{"formula": "NaMg2InSe4", "sg": "Ama2", "xc": "GGA-PBEsol", "heat of formation [eV atom⁻¹]": -0.95}
{"formula": "Ca2CoMoO6", "sg": "I4/m", "xc": "MS-PBEl", "remark": "doubtful: it includes the strain energy of another functional's geometry", "heat of formation [eV atom⁻¹]": -2.18}
{"formula": "orthorhombic antiperovskite Sr3SiO", "xc": "MACE-MPA-0 (machine-learned potential)", "heat of formation [eV atom⁻¹]": -1.38}
{"formula": "Ca3RhSn3", "sg": "C2/m", "xc": "r2SCAN+rVV10", "remark": "doubtful: it includes the strain energy of another functional's geometry", "heat of formation [eV atom⁻¹]": -0.75}
{"formula": "WRh2", "sg": "I4_1/amd", "xc": "rev-vdW-DF2", "remark": "doubtful: it includes the strain energy of another functional's geometry", "heat of formation [eV atom⁻¹]": -0.18}
{"formula": "Hf3ZrNi4Ga2Bi2", "sg": "C2", "xc": "r²SCAN", "heat of formation [eV atom⁻¹]": -0.57}
{"formula": "ordered Hf0.5Zr0.5Cu3", "sg": "R-3", "xc": "vdW-DF3-opt2", "remark": "doubtful: it includes the strain energy of another functional's geometry", "heat of formation [eV atom⁻¹]": -0.12}
{"formula": "Tl2O2ClBr", "sg": "Pmm2", "case": "atomically thin sheet, 1 ML", "xc": "MS1", "remark": "doubtful: it includes the strain energy of another functional's geometry", "heat of formation [eV atom⁻¹]": -0.64}